With HSE, we obtain for Rb4Hg3F12 [#166] a calculated VBM–CBM gap of 0.00 eV.

Calculations on CsYZn2Cl8 [#148] with HSE yield a calculated VBM–CBM gap of 5.25 eV.